Computed values

| Crystal | Case | Method | Remark | Segregation energy from a substitutional site in bulk Ru (negative if bound) [eV] |
|---|---|---|---|---|
| Ar-doped Σ7 (213̄0)[0001] symmetric tilt grain boundary of hcp Ru | segregation site: most open Ru, boundary area per solute atom = 0.61 nm² | r2SCAN | this method missed its lab check | -3.22 |